Calculated properties

- monoclinic CsCrSb₂S₇ in C2: SevenNet-l3i5 (machine-learned potential) minimum optical phonon frequency ω_min at the Γ point (imaginary modes negative) 21.93 cm-1
- tetragonal Tl₂SeCl₄Br₂ in I4/mmm, +3% (001) biaxial strain: DSH calculated E_gap 3.57 eV
- MnFeNi2 in Pmmm, +3% uniaxial strain along [001], other dimensions held: LDA (remark: not the ground state) net magnetization 1.26 μB/atom
- trigonal Sn₆Ge₅Si in P3m1: r2SCAN a-axis lattice constant 4.301 Å, length of lattice vector c 21.44 Å, density 5.336 g/cc, ⟨dNN⟩ 2.614 Å, minimum distance from Ge to its nearest neighbors 2.495 Å, longest Ge–X distance (X = first-shell neighbor) 2.660 Å
- rhombohedral SnSc₆Te₁₀ in R3̄m, -1.5% (0001) biaxial strain: PET-OMAD-S+D3(BJ) (machine-learned potential) volume per atom 26.5 Å^3/atom
- monoclinic Cs₂H₂Te in C2/c, (010)-plane biaxial strain: +2%, cell clamped out of plane: LDA average electron effective mass 0.68 m₀
- trigonal Ga₃Al₃N₄P₂ in P3m1: PET-OMat-S (machine-learned potential) Hill-averaged shear modulus GH 71.32 GPa, Hill-averaged Young's modulus 180.0 GPa, elastic stiffness c11 214.5 GPa, elastic stiffness c12 74.00 GPa, elastic stiffness c13 74.46 GPa, elastic stiffness c33 262.3 GPa
- orthorhombic Sc₄TeS₂ in Cmcm, +1% (010) biaxial strain: SevenNet-0 (machine-learned potential) volume per atom 20.5 Å^3/atom
- monoclinic In₂AlAsN₄ in Pm: PET-MAD-S 1.6 (machine-learned potential) (remark: without LO-TO splitting) highest optical phonon frequency at Γ 765 cm-1
- orthorhombic PtIrCu₂Al₂ in Fmm2: LDA calculated E_gap 0.00 eV
- rhombohedral V₂Se₃SH₂ in R3m: rev-vdW-DF2 average electron effective mass 0.87 m₀
- Y3RuSn3Ge2 in P-62m: PBEsol+DMFT largest paramagnetic-state d-shell local moment at long times 0.072 Bohr magnetons, maximum equal-time d-shell moment 1.435 Bohr magnetons, mass enhancement m*/m 1.025
- tetragonal Na₂TlNbO₄ in I4̄2m, +2% (110) biaxial strain: mBJ calculated E_gap 4.78 eV
- tetragonal Ba₂InO₃F in P4/nmm: SevenNet-l3i5 (machine-learned potential) volume per atom 18.1 Å^3/atom
- orthorhombic C₂H₄S₂ in Pna2₁, under +0.75% shear between [010] and [100]: r2SCAN+D4 τ 0.018 GPa
- CoPtNi2Si4 in I4mm, +2.4% biaxial strain in the (001) plane, other dimensions held: r2SCAN+rVV10+SOC D(E) averaged from about 0.2 eV below to about 0.2 eV above EF 0.314 states/eV per atom, elastic strain energy 17.89 meV/atom, half-trace of the in-plane stress tensor (compression negative) 9.393 GPa
- cubic NaLi₃Ta₄O₁₂ in Im3̄: SevenNet-l3i5 (machine-learned potential) E_form -2.68 eV per atom
- CTi2 in P-3m1, on the lattice of CV2: HSE06 calculated E_gap 0.00 eV
- cubic NbNi₇ in Fm3̄m: PBEsol net magnetization 0.06 μB/atom
- trigonal Ir₂AgCuAl₆ in P3m1: PBEsol D(E) averaged from about 0.2 eV below to about 0.2 eV above EF 0.251 states/eV per atom
- monoclinic chromium selenide bromide in C2/m, constrained to the CrTeBr lattice: LDA net magnetization 1.00 μB/atom
- tetragonal WCo₂Cu in I4/mmm: HSE06 minimum optical phonon frequency ω_min at the Γ point (imaginary modes negative) 145.6 cm-1
- orthorhombic TiV₂NbO₈ in C222: r2SCAN E_form -2.90 eV per atom
- orthorhombic In₂ZnN in Cmcm, -1.5% axial strain in the [100] direction: r2SCAN volume per atom 16.8 Å^3/atom